DFT results

At the CCSD(T)//PBE0-D3(BJ) level, the gas-phase reaction TaF4(NEt2) → TaF4(NHEt) + C2H4 (remark: not checked against measurements) shows an activation enthalpy at 298 K (one step) of 289.6 kJ/mol.

According to transition-state theory on RPBE//r²SCAN+rVV10, the etch step (*N)2(*NH)GeF + H2O(g) → (*N)2GeF(OH)···*NH2 (H2O adding across the Ge-N back bond (to *NH); Ge in place of the reacting Si atom) on β-Si3N4(0001) (NH2: 6.0 nm⁻², NH: 6.0 nm⁻²) (1.50 nm² cell) (remark: r2SCAN+rVV10 missed its lab check on barriers) has a log10 of the rate of crossing the barrier in s⁻¹ (from the gas at 1 Torr, per free site, 25 °C) of -24.9, a log10 of the rate of crossing the barrier in s⁻¹ (from the gas at 1 Torr, per free site, 250 °C) of -13.5, a log10 of the rate of crossing the barrier in s⁻¹ (from the gas at 1 Torr, per free site, 600 °C) of -7.4 and a log10 of the rate constant of crossing the barrier in s⁻¹ (from the adsorbed state, 25 °C) of -17.5.